Formula & Symmetry & System & Method & Remark & Result \\
\hline
Ru & P63/mmc & ordered alloy with Sb on 1 of 16 Ru sites, neutral Ru15Sb cell of symmetry P-6m2, in tension along [0001], other stresses relaxed & PBEsol & - & true tensile stress (at 12.5% tensile strain) 35.4 GPa; true tensile stress (at 15% tensile strain) 33.8 GPa \\
Ge₃N₄ (trigermanium tetranitride) & P6₃/m & β-Si₃N₄ type, [101̄0] tension, other stress components relaxed & PBEsol & - & true tensile stress (at 15% tensile strain) 32.3 GPa; true tensile stress (at 17.5% tensile strain) 35.9 GPa; true tensile stress (at 18.8% tensile strain) 35.1 GPa \\
Mo & Im-3m & ordered alloy with Sc on 1 of 16 Mo sites, neutral Mo15Sc cell of symmetry Pm-3m, in tension along [100], other stresses relaxed & PBEsol & - & true tensile stress (at 13.2% tensile strain) 28.0 GPa; true tensile stress (at 15% tensile strain) 27.5 GPa; true tensile stress (at 17.5% tensile strain) 25.6 GPa \\
Ni₃Al (trinickel aluminide) & Pm3̄m & ordered fcc (L1_2), tensile axis ∥ [100], σij = 0 except for the axial component & r2SCAN & past the first instability in PBEsol & true tensile stress (at 12.5% tensile strain) 22.3 GPa; true tensile stress (at 15% tensile strain) 26.2 GPa; true tensile stress (at 17.5% tensile strain) 29.2 GPa; true tensile stress (at 20% tensile strain) 31.6 GPa; true tensile stress (at 22.5% tensile strain) 33.8 GPa; true tensile stress (at 25% tensile strain) 35.5 GPa \\
NaCl (common salt) & Fm3̄m & under uniaxial tension along [100], all other stress components relaxed & r2SCAN & past the first instability in r2SCAN & true tensile stress (at 14.4% tensile strain) 3.19 GPa; true tensile stress (at 15% tensile strain) 3.21 GPa; true tensile stress (at 15.6% tensile strain) 3.22 GPa; true tensile stress (at 16.2% tensile strain) 3.23 GPa; true tensile stress (at 17.5% tensile strain) 3.22 GPa; true tensile stress (at 20% tensile strain) 3.14 GPa \\
Al₃Sc (scandium trialuminide) & Pm3̄m & ordered fcc (L1_2), tensile axis ∥ [221], σij = 0 except for the axial component & RPBE & - & true tensile stress (at 15% tensile strain) 9.98 GPa; true tensile stress (at 17.5% tensile strain) 10.3 GPa; true tensile stress (at 20% tensile strain) 10.2 GPa; true tensile stress (at 22.5% tensile strain) 3.22 GPa \\
Ge & Fd-3m & ordered alloy with C on 1 of 16 Ge sites, neutral Ge15C cell of symmetry F-43m, in tension along [111], other stresses relaxed & PBEsol & - & true tensile stress (at 1% tensile strain) 1.18 GPa; true tensile stress (at 2.5% tensile strain) 3.06 GPa; true tensile stress (at 5% tensile strain) 6.08 GPa; true tensile stress (at 7.5% tensile strain) 8.64 GPa; true tensile stress (at 10% tensile strain) 10.4 GPa; true tensile stress (at 11.2% tensile strain) 10.6 GPa \\
InAs (indium monoarsenide) & F4̄3m & relaxed [100] tensile loading at a fixed hydrostatic pressure of 8 GPa, with the pressurized crystal as the stress and strain reference & PBEsol & - & true tensile stress (at 15% tensile strain) 9.42 GPa; true tensile stress (at 17.5% tensile strain) 11.1 GPa \\